Task: estimate the HSE06 result for the (001) surface of PtSbAs (P213) (12.4 Å film).
Answer: E_vac − E_VBM 5.1 eV